Calculated properties

Q: What does r2SCAN+rVV10 give for melt-quenched amorphous SnO2-Ga2O3-ZnO (27.2 mol% ZnO and 23.5 mol% Ga2O3, balance SnO2) (remark: a learned potential made the glass)?
A: The density is 5.882 g/cm³, the Young's modulus is 118 GPa, the mean coordination of the cations is 5.02, the mean bond length is 1.990 Å and the formation energy is -1.82 eV/atom.